Simulation summary

Within r2SCAN+rVV10, Rb2Ag2SrCl6 [C2/m, No. 12] is found to have a volume of 30.5 Å^3/atom.

Within r2SCAN+U, ZnCoSnF6 [P312] is found to have a m_e* (∥ ab) of 42 mₑ.